crystal; system; method; remark; result
the reaction Al(CH3)2Cl* + CuCl* → Al(CH3)2Cl2* + Cu* on Al/Cu-terminated η2-CuAl(001) (axes b < c < a); -; harmonic transition-state theory on RPBE//rev-vdW-DF2; -; "log10 of the forward rate constant in s⁻¹ (200 °C, per site at unit coverages) -0.5; log10 of the forward rate constant in s⁻¹ (300 °C, per site at unit coverages) 1.7; log10 of the forward rate constant in s⁻¹ (400 °C, per site at unit coverages) 3.2; log10 of the backward rate constant in s⁻¹ (300 °C, per site at unit coverages) 3.6"
reaction Mo(N(CH3)2)4* + H* → Mo(N(CH3)2)3* + HN(CH3)2* on Mo(321) precovered with 10.8 H per nm²; supercell area of 1.67 nm²; harmonic transition-state theory on optB88-vdW//rev-vdW-DF2; "the same calculation in rev-vdW-DF2 missed its lab check on clean surfaces' barriers; only an estimate, as no saddle converged; may be too fast, as any rise to the separated fragments isn't counted"; "log10 of the forward rate constant in s⁻¹ (200 °C, per site at unit coverages) 3.5; log10 of the forward rate constant in s⁻¹ (300 °C, per site at unit coverages) 5.4; log10 of the forward rate constant in s⁻¹ (400 °C, per site at unit coverages) 6.7"
reaction Ir(C2H4)2(acac)* + O* → Ir(C2H4)2* + CH3C(O)2CHC(CH3)O* on Ir(100); acac: acetylacetonate; harmonic transition-state theory on r²SCAN+rVV10//rev-vdW-DF2; "the same calculation in rev-vdW-DF2 missed its lab check on barriers; the path may rise further; only an estimate, as no saddle converged"; "log10 of the forward rate constant in s⁻¹ (200 °C, per site at unit coverages) 3.1; log10 of the forward rate constant in s⁻¹ (300 °C, per site at unit coverages) 4.9; log10 of the forward rate constant in s⁻¹ (400 °C, per site at unit coverages) 6.2"
the reaction Ru(acac)2(CO)2* → Ru(CH3C(O)CHC(CH2)O)(acac)(CO)2* + H* on Ru(0001) precovered with 5.0 O per nm²; 1.59 nm² cell, acac: acetylacetonate; harmonic transition-state theory on RPBE//rev-vdW-DF2; "may be too fast, as any rise to the separated fragments isn't counted; the reactant is unbound in this method, so this means little"; "log10 of the forward rate constant in s⁻¹ (200 °C) 11.2; log10 of the forward rate constant in s⁻¹ (300 °C) 11.4; log10 of the forward rate constant in s⁻¹ (400 °C) 11.6"
reaction SiN(CH3)2* + H* → HN(CH3)2* + Si* on Si-terminated ZrSi2(021) (axes c < a < b); -; harmonic transition-state theory on r²SCAN+rVV10//rev-vdW-DF2; "the same calculation in rev-vdW-DF2 missed its lab check on barriers; the saddle is only one stage's, and another may be higher; DFT didn't follow the whole path"; "log10 of the forward rate constant in s⁻¹ (200 °C, per site at unit coverages) -7.6; log10 of the forward rate constant in s⁻¹ (300 °C, per site at unit coverages) -4.2; log10 of the forward rate constant in s⁻¹ (400 °C, per site at unit coverages) -1.8; log10 of the backward rate constant in s⁻¹ (300 °C, per site at unit coverages) 2.7"
the reaction SiCl4* → SiCl3* + Cl* on Si-terminated Mo3Si(110) precovered with 4.4 Cl per nm²; 1.35 nm² cell; harmonic transition-state theory on RPBE//rev-vdW-DF2; "DFT didn't follow the whole path; the reactant is unbound in this method, so this means little"; "log10 of the forward rate constant in s⁻¹ (200 °C) 5.8; log10 of the forward rate constant in s⁻¹ (300 °C) 6.9; log10 of the forward rate constant in s⁻¹ (400 °C) 7.6"
elementary step CH3C(C)CH2* → CH3C(C)CH* + H* at the Al/Ru-terminated (110) surface of RuAl; -; harmonic transition-state theory on RPBE//rev-vdW-DF2; -; "log10 of the forward rate constant in s⁻¹ (200 °C) 6.7; log10 of the forward rate constant in s⁻¹ (300 °C) 7.7; log10 of the forward rate constant in s⁻¹ (400 °C) 8.4; log10 of the backward rate constant in s⁻¹ (300 °C, per site at unit coverages) 7.5"
elementary step Hf(NH2)F3* → Hf(NH2)F2* + F* at the Hf/N-terminated (100) surface of HfN; -; harmonic transition-state theory on optB88-vdW//rev-vdW-DF2; the same calculation in rev-vdW-DF2 missed its lab check on barriers; "log10 of the forward rate constant in s⁻¹ (200 °C) 0.3; log10 of the forward rate constant in s⁻¹ (300 °C) 2.6; log10 of the forward rate constant in s⁻¹ (400 °C) 4.2; log10 of the backward rate constant in s⁻¹ (300 °C, per site at unit coverages) 5.8"
reaction Mo((CH3)3CN)2(N(CH3)2)2* → Mo((CH3)3CN)2(N(CH3)2)* + N(CH3)2* on Si-terminated tetragonal MoSi2(112) precovered with 4.8 CH3 per nm²; supercell area of 1.65 nm²; harmonic transition-state theory on RPBE//rev-vdW-DF2; "the surface itself rearranges; the layer rearranges into a higher form than its reference, and a lower one may exist; may be too fast, as any rise to the separated fragments isn't counted; the reactant is unbound in this method, so this means little"; "log10 of the forward rate constant in s⁻¹ (200 °C) -49.1; log10 of the forward rate constant in s⁻¹ (300 °C) -39.2; log10 of the forward rate constant in s⁻¹ (400 °C) -32.3"
the reaction CH2C(O)CHCHCHCH* + O* → CH2C(O)CHCHCHC* + OH* on Pt(111); -; harmonic transition-state theory on r²SCAN+rVV10//rev-vdW-DF2; the same calculation in rev-vdW-DF2 missed its lab check on barriers; "log10 of the forward rate constant in s⁻¹ (200 °C, per site at unit coverages) -1.7; log10 of the forward rate constant in s⁻¹ (300 °C, per site at unit coverages) 0.9; log10 of the forward rate constant in s⁻¹ (400 °C, per site at unit coverages) 2.7; log10 of the backward rate constant in s⁻¹ (300 °C, per site at unit coverages) 0.7"
the reaction CHCCHCC* → CCCHCC* + H* on Al/Co-terminated CoAl(110) precovered with 3.3 I per nm²; 0.91 nm² cell; harmonic transition-state theory on rev-vdW-DF2; "this method missed its lab check on clean surfaces' barriers; the barrier may be too high, as the path starts above the reactants' lowest state"; "log10 of the forward rate constant in s⁻¹ (200 °C) 1.6; log10 of the forward rate constant in s⁻¹ (300 °C) 3.7; log10 of the forward rate constant in s⁻¹ (400 °C) 5.2; log10 of the backward rate constant in s⁻¹ (300 °C, per site at unit coverages) 3.8"
reaction SiH3CH3* → SiH2CH3* + H* on Ni-terminated δ-Ni2Si(100) (axes b < a < c) precovered with 5.7 Cl per nm²; supercell area of 1.05 nm²; harmonic transition-state theory on optB88-vdW//rev-vdW-DF2; "the same calculation in rev-vdW-DF2 missed its lab check on clean surfaces' barriers; the saddle is mainly another motion than the bond's breaking"; "log10 of the forward rate constant in s⁻¹ (200 °C) 9.0; log10 of the forward rate constant in s⁻¹ (300 °C) 9.7; log10 of the forward rate constant in s⁻¹ (400 °C) 10.3; log10 of the reaction probability per collision from the gas (300 °C, if the layer doesn't block it) 0.0"